DFT results

- Pd in the fcc-Cu Σ9(111)/(-1-15)[1-10] asymmetric tilt GB, one solute per 1.00 nm² of boundary area: r2SCAN meta-GGA (remark: not checked against measurements) FS segregation energy with the solute staying at the site exposed by cleavage, substitutional site in bulk Cu as zero (negative = bound) -0.20 eV
- α-aluminium oxide, (Si<sub>Al</sub>–Hf<sub>Al</sub>) defect complex, charge -1, spin 1/2, about C3 symmetry, nucleus: Al with 6 O at 1.78 to 1.99 Å, 3.0 Å from the atom with the most spin, mean of 3 alike: DD-PBE0 on HSE06 geometries (remark: this charge is never the stable one; the isotropic part lacks core polarization) isotropic component of the aluminum-27 hyperfine interaction 8.05 MHz, axial part b of the aluminum-27 hyperfine interaction (A∥ = A<sub>iso</sub> + 2b) 0.68 MHz
- Mo (molybdenum) (space group Im-3m), randomly placed Mg atoms on Mo sites, N<sub>defects</sub>/N<sub>sites</sub> = 6.0/100, static ions, directional average: PBEsol + Kubo-Greenwood electrical resistivity in the T → 0 limit 32.7 μΩ·cm, specific residual resistivity of the defects ρ<sub>0</sub>/c 5.5 μΩ cm per % of sites
- diamond(111):H at full coverage (one H per topmost C atom), ordered monolayer of the alkene C8H8 (C-H* + R-CH=CH2 → C-CH2CH2R*, R = phenyl), surface density 5.21 molecules per nm², 2 in each cell: rev-vdW-DF2 average number of bonds between adsorbate and surface, N<sub>b</sub> 1 per molecule, mean bond length from the molecule's C to the surface's C 1.59 Å
- rupture of the Si–N linkage upon OH⁻ attack on SiF<sub>3</sub>–N(SiH<sub>3</sub>)<sub>2</sub> (a molecular model of silicon nitride) in aqueous media, 1 M etchant, no further explicit water, associative path: LC-ωPBE-D3(BJ)/SMD//B3LYP-D4 (remark: this method missed its lab check; the change with temperature is unreliable; with so few waters the barrier may be far off; ωB97M-V's Si-N barriers are far below those from measured etch rates) base-10 logarithm of the per-bond Eyring rate in s⁻¹ at 80 °C and an etchant concentration of 1 mol L⁻¹ -2.9
- HCHO* → HCO* + H* on Si-terminated HfSi(210) (b < c < a): r²SCAN+rVV10//rev-vdW-DF2 (remark: the same calculation in rev-vdW-DF2 missed its lab check) E<sub>TS</sub> − E<sub>IS</sub>, with the adsorbed reactant as initial state 0.86 eV, E<sub>TS</sub> − E(gas-phase reactant) -1.22 eV
- substitutional Pd at the Nb site 1.2 Å below the Si-terminated NbSi<sub>2</sub>(10-12) surface: RPBE on rescaled rev-vdW-DF2 geometries (remark: the same calculation in rev-vdW-DF2 missed its lab check on pure metals) Pd-for-Nb substitution energy vs. solid palladium and niobium 0.50 eV, segregation energy ΔE<sub>seg</sub> referenced to a like site 4.1 Å beneath the surface (negative values favour this site) -1.22 eV
- polar orthorhombic HfO<sub>2</sub> (space group Pca2_1) with 3.12% of the cations replaced by Ba and 6.25% by Ta, zero stress, one Hf<sub>29</sub>Ta<sub>2</sub>BaO<sub>64</sub> special quasirandom structure (SQS): DFT (PBEsol) (remark: not checked against measurements) K<sub>VRH</sub> 206 GPa, arithmetic mean of the Voigt and Reuss shear moduli 105 GPa
- α-cristobalite SiO2(101) with 4.9 single silanols per nm², band of the Si-O stretch of O bonded to Hf and Si (mixed with the Hf-O stretch of O bonded to Hf and Si; one mode per cell) at the reacting site before the step O-HfBr3* + NH3 → O-HfBr2(NH2)* + HBr (earlier: HfBr4 binds at O-H and loses Br as HBr), 1.6 nm² cell: rev-vdW-DF2 mean bond distance of the stretching bonds 1.632 Å
- O interstitial in an amorphous In-Zn mixed oxide (In:Zn = 2:1 by moles of metal), mean of the values at the individual sites: HSE06 (relaxed in HSE06) (remark: a learned potential made the glass; not checked against measurements; it may sooner change its charge at most sites; a lower hop is often missed) lowest single-hop barrier (charge -2, the spare oxide ion moves on) 0.95 eV, lowest single-hop barrier (charge 0, the O-O bond passes to another pair of O) 1.44 eV
- RuTi (space group Pm-3m), Fe<sub>Ru</sub> center: r2SCAN meta-GGA q<sub>Bader</sub>(Fe) -0.96 e, μ(Fe) 0.67 μB, relaxation volume ΔV<sub>rel</sub> -2.8 Å^3, minimum Fe-Ti distance 2.63 Å, minimum Fe-Ru distance 3.05 Å
- XeF2 adsorbed on amorphous HfO2 with 6.7 F per nm², coverage 0.84 per nm², intact: rev-vdW-DF2//r²SCAN+rVV10 (remark: not checked against measurements; one small patch, and a learned potential made the glass; the surface is metastable, as it has a lower form; at best metastable, as a reacted form is lower in r2SCAN+rVV10) adsorption energy, defined as E(adsorbate/surface) − E(surface) − E(free adsorbate) -0.91 eV